Simulation summary

Formula	Space group	Case	Method	Remark	Result
HCOOH adsorbed on Ru(10-15) precovered with 2.2 tmm per nm²	-	1.35 nm² cell, tmm: trimethylenemethane	r2SCAN+rVV10//rev-vdW-DF2	the same calculation in rev-vdW-DF2 missed its lab check on clean surfaces; the layer rearranges into a lower form than its reference; an adsorbed state may be short-lived; the search may have missed a lower arrangement of the layer	adsorption energy (negative if bound) -1.53 eV; change in adsorption energy from the clean surface (positive if weaker) 0.07 eV
amorphous In-Ga-Zn oxide (In:Ga:Zn = 10:1:1)	-	In atom (bonded to 5 O; to 6 O without the defect; 2.66 Å from the defect) at an O vacancy (charge +2; the missing O was bonded to 4 In; nearest metals In at 2.1 Å, In at 2.4 Å, In at 2.4 Å, In at 2.7 Å and In at 3.6 Å)	r²SCAN	such values missed their lab check, which had only other elements; a learned potential made the glass	quadrupole coupling C_Q of ¹¹⁵In -307 MHz; field-gradient asymmetry η 0.63
CuCl + GeH3 → Cu + GeH3Cl (abstraction, gas phase)	-	-	transition-state theory with Eckart tunneling on PBE0-D3(BJ)//ωB97X-D3(BJ)	not checked against measurements; overstated, as the saddle lies below the reactants	log10 of the rate constant in cm³ molecule⁻¹ s⁻¹ (100 °C, high-pressure limit) -9.5; log10 of the rate constant in cm³ molecule⁻¹ s⁻¹ (200 °C, high-pressure limit) -9.4; log10 of the rate constant in cm³ molecule⁻¹ s⁻¹ (300 °C, high-pressure limit) -9.4; log10 of the rate constant in cm³ molecule⁻¹ s⁻¹ (400 °C, high-pressure limit) -9.5
near-interface Ga_As in an Al2O3/GaAs(001) stack with an As-terminated GaAs surface	-	1.5 Å into the GaAs from interface 2, the lower As-terminated (001) face of GaAs against Al2O3, at a site bonded to 1 Al + 1 As + 2 Ga, Fermi level at the VBM of GaAs, against α-Ga and grey As	HSE06	one site in one model; a hybrid's energy for a metal is a doubtful reference; not checked against measurements	formation energy (charge -1) 1.84 eV; formation energy (charge -2) 2.70 eV
hydroxylated bixbyite In2O3(111), with 3.4 bridging OH per nm²	-	reaction O-InMe2* + N2O → O-InMe(OMe)* + N2 (oxidant's insertion; following O-H* + InMe3 → O-InMe2* + CH4; the grafted In is bonded to one O and one OH of the surface), 1.78 nm² cell	transition-state theory on r2SCAN+rVV10	not checked against measurements	log10 of the rate constant of crossing the barrier in s⁻¹ (from the adsorbed state, 300 °C) -4.7; log10 of the rate constant of crossing the barrier in s⁻¹ (from the adsorbed state, 400 °C) -2.0
aqueous Si(OH)2F-OSiH3 + HF reaction (Si–O cleavage, SiO2 cluster model)	-	1 further explicit water, [etchant] = 1 M, associative path, not the lowest found	PBE0-D3(BJ)/SMD//B3LYP-D4	this method missed its lab check; a structure keeps a stray imaginary mode	Gibbs energy barrier at 25 °C (largest rise from the reactants or any minimum reached first) 64.3 kJ/mol
reaction Mo(cyclo[CCHCHCHCH])(Cp)* → Mo(Cp)* + cyclo[CCHCHCHCH]* on Si-terminated Mo5Si3(110)	-	-	harmonic transition-state theory on RPBE//rev-vdW-DF2	-	log10 of the forward rate constant in s⁻¹ (200 °C) 1.6; log10 of the forward rate constant in s⁻¹ (300 °C) 3.6; log10 of the forward rate constant in s⁻¹ (400 °C) 5.0; log10 of the backward rate constant in s⁻¹ (300 °C, per site at unit coverages) 2.2
CH adsorbed on Ru/Si-terminated CsCl-type RuSi(110) precovered with 14.4 Si per nm²	-	0.97 nm² cell	rev-vdW-DF2	the surface itself rearranges; an adsorbed state may be short-lived	net Bader charge on the adsorbate -1.90 e; work function change on adsorption -0.14 eV; highest harmonic wavenumber of the adsorbate 2963 cm-1
MgF2 (magnesium fluoride)	P4_2/mnm, no. 136	rutile-type, (001)[010] shear, all other stress components relaxed	PBEsol	-	true shear stress (at 34.4% shear strain) 15.2 GPa; true shear stress (at 35% shear strain) 14.3 GPa
rutile TiO2 codoped with 1 Y_Ti and 1 Sb_Ti per 16 f.u.	-	most stable of the configurations tested, unstressed, monoclinic Cm, axes as in ideal rutile with a ≤ b	PBEsol	the same calculation in PBEsol on the r2SCAN+rVV10 structure missed its lab check; the rutile cell can't hold a distortion that may lower it	optical permittivity along a 6.67; optical permittivity along b 6.67; optical permittivity along c 7.71
polar orthorhombic (Pca21) HfO2 with Y on 3.12% of the cation sites and P on 3.12% of the cation sites	-	unstressed, one Hf30YPO64 special quasi-random structure, single-domain, long axis labelled 1, positive 3 along the polarization relative to the fluorite parent phase	r²SCAN	not checked against measurements	piezoelectric constant e33 -1.14 C/m²; piezoelectric constant e31 -1.97 C/m²; piezoelectric constant e32 -1.50 C/m²; piezoelectric constant e15 -0.27 C/m²; piezoelectric constant e24 0.61 C/m²
isolated W adatom on 2 ML of pseudomorphic Ru on Rh(111)	-	-	PBEsol	not checked against measurements; the added element's arrangement is assumed	hopping diffusion barrier in the easiest direction 0.645 eV